Simulation summary

According to r2SCAN, P at infinite dilution in nickel monosilicide [Pmmn, #59] has a solution energy of P of 0.42 eV, a P dissolution enthalpy under solute-saturated conditions of 0.72 eV and a lattice volume change per dissolved phosphorus atom of 0.2 Å^3.
At the r2SCAN level, a (0001)-oriented surface of CuGeAsSe [R3m, #160] shows an energy of hydrogen adsorption with the regularized-restored SCAN (r²SCAN) functional of 0.21 eV.
According to r2SCAN, Nb36MnSi23 [Pmm2] has a total magnetic moment per atom of 0.04 μB/atom.
According to G0W0 from r2SCAN, CdGaSbS [R3m, #160] has a computed Eg^G₀W₀ of 1.02 eV.
At the r2SCAN level, CuAl7Ti8N16 [P-1, #2] shows a heat of formation of -1.47 eV atom⁻¹.
At the the study of doping limits (r2SCAN, against HSE06's band edges) level, BeZnSn2As4 [I-4, #82] shows an EC − EF at the n-type doping limit of 0.05 eV and a p-type Fermi level limit above Ev of -0.27 eV.
At the r2SCAN level, AgCd2AlTe4 [I-42m] shows a mass density of 5.48 g/cm^3, an E_compound − E_competing phases of 1 meV/atom and a cohesive energy per atom of 2.71 eV atom⁻¹.
At the r2SCAN level, ordered NiGe0.125Si0.875 [P-1, #2] shows a mass density of 6.35 g/cm^3, an E_compound − E_competing phases of 12 meV/atom, a cohesive energy per atom of 5.06 eV atom⁻¹ and a density of states at the Fermi energy of 0.26 per eV per atom.
At the HSE06 level, CuPt2S4 [I41/amd, #141] shows a heat of formation of -0.37 eV atom⁻¹.
At the r2SCAN level, a (12-30)-oriented surface of Cu10Sb3 [P63/m, #176] shows a surface energy σ of 0.67 J/m^2.
At the r2SCAN+U level, a (110)-oriented surface of spinel manganese ferrite [Fd-3m, #227] shows a surface energy σ of 1.57 J/m^2.
According to r2SCAN, the (110) surface of Nb3Ni3Ga2 [Cmcm] (no spin) has a surface energy σ of 2.28 J/m^2.
According to r2SCAN, YRuIn2 [Cmcm, #63] has a G of 30 GPa and an elastic modulus (E) of 81 GPa.
According to r2SCAN, helium in an interstitial position (He_i) in BaTa4O6 [P4/mmm, #123] has an Eb of one added He atom of -1.42 eV, an excess volume of the cell with one added He atom over the pristine cell of 3.0 Å^3 and a net cell magnetic moment change ΔM for one added He atom of 0.00 μB.
According to r2SCAN+rVV10, ordered Ga0.5Al0.5Sb [P-4m2, #115] has an area-weighted mean surface energy from the Wulff construction of 0.749 J/m^2, a percentage area of the main crystallographic form in the equilibrium habit of 52 %, an equilibrium crystal shape (ECS) flatness of 1, an elongation of the equilibrium crystal shape of 1.01, a sphericity of the equilibrium crystal shape of 0.95 and an E_f of a 5 nm nanoparticle of -0.047 eV atom⁻¹.
According to r2SCAN+rVV10, a (112)-oriented surface of La2SbTe3 [P4/nmm, #129] has a surface energy σ of 0.61 J/m^2.